rev-vdW-DF2//r²SCAN+rVV10 predicts that N adsorbed on clean Ir(111), coverage 7.9 nm⁻² (0.76 nm² supercell) (remark: r2SCAN+rVV10 missed its lab check on level shifts) has a work function of 6.30 eV and a change in work function from the unmodified surface of 0.54 eV. r²SCAN+rVV10 gives antipolar orthorhombic (Pbca) ZrO2 with Sn on 12.5% of the cation sites (stress-free, one quasi-random Zr28Sn4O64 cell) (remark: not checked against measurements) a shortest edge of the pseudocubic cell of 5.028 Å, a middle edge of the pseudocubic cell of 5.079 Å and a longest edge of the pseudocubic cell of 5.251 Å. HSE06 predicts that F interstitial in an amorphous In-Ga mixed oxide (In:Ga = 1:2 by moles of metal) (site-averaged, E_F at the CBM, relative to ½F2) (remark: a learned potential made the glass; not checked against measurements) has a formation energy (charge -1) of -3.19 eV. PBE0-D3(BJ) predicts that the gas-phase reaction InH2(OSiMe3) → InH + SiMe3(OH) has a magnitude of the transition state's imaginary frequency of 1360 cm-1, a In-H distance in the transition state (breaking bond) of 1.758 Å, a In-O distance in the transition state (breaking bond) of 2.187 Å and a O-H distance in the transition state (forming bond) of 1.491 Å. rev-vdW-DF2 gives cleavage of hydrogen from surface-bound C2H5, with C2H4 and H both staying adsorbed, on tetragonal WSi2(112) terminated by silicon a C-H distance in the transition state (breaking bond) of 1.66 Å, a magnitude of the transition state's imaginary frequency (rigid slab) of 591 cm-1, a net Bader charge on the adsorbate in the transition state of -0.51 e and a zero-point correction to the forward barrier of -0.16 eV. r²SCAN+rVV10 predicts that GaMe2(OiPr) adsorbed on bare Cu(111) (adsorbed as the whole molecule, 0.67 per square nanometre) has a shortest bond from adsorbate Ga to surface Cu of 2.61 Å, a shortest bond from adsorbate O to surface Cu of 1.96 Å, a largest change in Ga-O bond length on adsorption of 0.162 Å, a largest change in Ga-C bond length on adsorption of 0.038 Å and a largest change in C-O bond length on adsorption of 0.010 Å. r²SCAN+rVV10 predicts that the reaction MoO2Cl2 → MoOCl2* + O* at a full inhibitor layer of butylphosphonic acid (bound by BuPO3H2 → PC4H10O3* + ½ H2; 5.4 per nm²) on bare W(110) surface (surface cell area 1.48 nm²) (remark: other bonds change too; the inhibitors move aside, over an unknown barrier) has a Bader charge of the reacting Mo atom at the transition state of 1.45 e and a Bader charge of the reacting O atom at the transition state of -1.17 e. r²SCAN+rVV10 predicts that polar Pca21 ZrO2 containing 6.25 La atoms per 100 cation sites and 1.56 compensating vacancies per 100 O sites (dopants successively filling adjacent cation sheets normal to [001]) (stress-free Zr30La2O63 cell, monodomain, 1 = long axis, 3 = polarization direction with fluorite as the nonpolar reference) (remark: not checked against measurements) has a piezoelectric constant d33 of -3.6 pm/V, a piezoelectric constant d31 of -1.4 pm/V, a piezoelectric constant d32 of -5.1 pm/V, a piezoelectric constant d15 of -3.3 pm/V, a piezoelectric constant d24 of 8.6 pm/V and a piezoelectric constant d33,f of a clamped film (along c) of -5.56 pm/V. detailed balance with unit sticking on r²SCAN+rVV10//rev-vdW-DF2 predicts that CH3C(CH2)CH3* on the N-terminated ε-TaN(10-11) surface (remark: the same calculation in rev-vdW-DF2 missed its lab check on binding energies) has a log10 of the desorption rate constant in s⁻¹ (200 °C) of -5.2, a log10 of the desorption rate constant in s⁻¹ (300 °C) of -1.2 and a log10 of the desorption rate constant in s⁻¹ (400 °C) of 1.7. B2GP-PLYP-D3(BJ)//ωB97X-D3(BJ) gives gaseous ReO2(OH) (name: hydroxodioxorhenium) (remark: not checked against measurements) an adiabatic ionization energy of 9.38 eV, a vertical electron affinity of 1.04 eV, an adiabatic electron affinity of 1.69 eV and an anion vertical detachment energy of 2.28 eV. scalar-relativistic LDA predicts that an isolated neutral Se–Ba atom pair (head-on approach along the lowest potential curve found, at the stated c.m. energy) (remark: not checked against measurements) has a distance of closest approach (at 1000 eV) of 0.682 Å and a distance of closest approach (at 3000 eV) of 0.4796 Å. PBE0-D3(BJ)//ωB97X-D3(BJ) gives the dissociative attachment process e + SnH2(NH3) → H⁻ + SnH(NH3) in the gas phase (remark: not checked against measurements) a thermochemical threshold energy at 0 K of 2.07 eV. HSE06 on r²SCAN geometries gives an O atom (bonded to 1 In and 2 Ga at 1.88 to 2.20 Å) in am-InGaZnO4 (quenched sample no. 3, free of defects) (remark: such values missed their lab check; a learned potential made the glass) a quadrupole coupling C_Q of ¹⁷O of 4.27 MHz. ωB97M-V//ωB97X-D3(BJ) gives gaseous V(NEtMe)2⁻ (quintet, anion of: bis(ethylmethylamido)vanadium) (remark: the triplet is spin-contaminated, so the true gap may differ much) an electronic energy of the triplet relative to the quintet of 0.15 eV. RPBE//rev-vdW-DF2 predicts that the reaction Mo(CH3NCH2)(N(CH3)2)* → Mo(N(CH3)2)* + CH3NCH2* on Si-terminated hexagonal MoSi2(10-11) (remark: only an estimate, as no saddle converged) has an activation barrier from the adsorbed reactant of 0.08 eV. HSE06-D3(BJ) on r²SCAN+rVV10 geometries gives an antiparallel bilayer of SnSe2 on GaSe midway between AbbA BaC and AbbA CbA stacking (sites labeled bottom to top, uppercase for anions and lowercase for cations, strained to the same lattice parameter) (remark: not checked against measurements; sensitive to the layer spacing, which this method didn't relax) an energy relative to AbbA BaC stacking of 19.79 meV per unit cell. rev-vdW-DF2//r²SCAN+rVV10 gives the reaction O-H* + SiMe3(NMe2) → O-SiMe3* + HNMe2 (SiMe3(NMe2) = (dimethylamino)trimethylsilane) on Mo native oxide, modeled as a-MoO3 with 4.1 OH/nm² (surface cell area 1.46 nm²) (remark: r2SCAN+rVV10 missed its lab check on barriers; a lower, reacted state exists; an electron probably moves on adsorption; from a constrained structure, not a true saddle; one patch of a glass that a learned potential made; the adsorbed molecule is an ion) an activation barrier (from the adsorbed state) of 0.33 eV. LAK on r²SCAN geometries gives a Zn atom (bonded to 4 O; 3.93 Å from the defect) at interstitial H (charge +1; as a hydroxyl; nearest metals Zn at 2.3 Å, In at 2.4 Å, In at 2.5 Å, Zn at 2.6 Å and In at 3.0 Å) in amorphous In-Ga-Zn oxide (In:Ga:Zn = 5:1:6) (remark: such values missed their lab check; a learned potential made the glass) a quadrupole coupling C_Q of ⁶⁷Zn of 25.5 MHz. r²SCAN + transition-state theory gives interstitial H in amorphous Ga-Zn oxide (Ga:Zn = 1:2) (mean over sites) (remark: a learned potential made the glass; not checked against measurements) a log10 of the lowest-barrier hop's rate per second (charge +1, the proton moves to another O, at 100 °C) of 6.2, a log10 of the lowest-barrier hop's rate per second (charge +1, the proton moves to another O, at 250 °C) of 8.2 and a log10 of the lowest-barrier hop's rate per second (charge +1, the proton moves to another O, at 400 °C) of 9.3. HSE06-D3(BJ)//r²SCAN+rVV10 predicts that the etch step (*Si)2(*SiH)Si(NH2) + HF(g) → (*Si)2(*SiH)SiF + NH3(g) (HF replacing NH2) on Si(100)-(2×1), with one NH2 and one H on each dimer, and every NH2 on the same side of the row (1.18 nm² cell) (remark: not checked against measurements) has an adsorption energy before reaction (negative if bound) of -0.74 eV, a reaction energy (from the separated reactants to the separated products) of -0.74 eV, a reaction energy (from the separated reactants to the adsorbed products, before desorption) of -1.08 eV and a desorption energy of the gaseous product of 0.34 eV. HSE06 gives interstitial carbon near the interfaces of SiO2 on the polar basal faces of 4H-SiC (0.9 Å into the amorphous SiO2 from interface 1, the Si face, (0001), of 4H-SiC against SiO2, bonded to 1 C + 1 O + 1 Si at charge +2, bonded to 1 C + 2 Si at charge -2) (remark: one site in one model; the defect moves or rebonds away from this site; this method missed its lab check) a transition level above valence band of amorphous SiO2 (+1/0) of 3.83 eV, a transition level below conduction band of amorphous SiO2 (+1/0) of 3.64 eV, a transition level above valence band of 4H-SiC (0/-1) of 2.33 eV, a transition level below conduction band of 4H-SiC (0/-1) of 0.80 eV, a transition level above valence band of amorphous SiO2 (0/-1) of 4.55 eV and a transition level below conduction band of amorphous SiO2 (0/-1) of 2.92 eV. scalar-relativistic r²SCAN predicts that an isolated neutral Kr–I atom pair (Φ = V/V_C, with V_C the bare-nucleus Coulomb repulsion, lowest electronic state found) (remark: not checked against measurements) has a screening function (0.7 Å apart) of 0.0246, a screening function (0.8 Å apart) of 0.0172, a screening function (0.9 Å apart) of 0.0122, a screening function (1 Å apart) of 0.00896, a screening function (1.1 Å apart) of 0.00674 and a screening function (1.2 Å apart) of 0.00513. ωB97X-D3(BJ) predicts that the transition state of the gas-phase reaction HfCl4 + Si(OH)(OSiH3)3 → Hf(OSi(OSiH3)3)Cl3 + HCl (singlet path; second reactant: a molecular model of a lone silanol; surface modeled: silica) (remark: another of the model's groups binds in the highest saddle, which may lie too low) has a Hf-Cl distance (breaking bond) of 2.75 Å, a Hf-Cl Mayer bond order (breaking bond) of 0.41, a H-O distance (breaking bond) of 1.44 Å, a H-O Mayer bond order (breaking bond) of 0.20, a Hf-O distance (forming bond) of 2.11 Å and a Hf-O Mayer bond order (forming bond) of 0.66. HSE06 on r²SCAN+rVV10 geometries predicts that ZB Al0.67Sc0.33N containing 12.5% lanthanum (cation basis) (zero external stress, random alloy modelled by one Al26Sc16La6N48 SQS) (remark: this method missed its lab check) has a calculated band gap (counting any defect levels) of 3.25 eV.